Compound; Symmetry; Theory; Zero-frequency electronic refractive index; High-frequency dielectric constant; n at 589 nm; Long-wavelength birefringence; Optical anisotropy Δn (589 nm); Abbe number
MnBPO4(OH)2; P3221; r²SCAN+U shifted to the HSE06 gap; 1.61; 2.60; 1.63; 0.017; 0.017; 78